{"formula": "the reaction CH3CH2I* → CH2CH2I* + H* on Ru(0001) precovered with 9.8 O per nm²", "case": "1.02 nm² cell", "xc": "harmonic transition-state theory on RPBE//rev-vdW-DF2", "remark": "the barrier may be too high, as the path starts above the reactants' lowest state; any barrier to entering the layer is left out", "common logarithm of the reaction probability per surface collision from the gas phase at 300 °C, layer blocking not included": -17.7}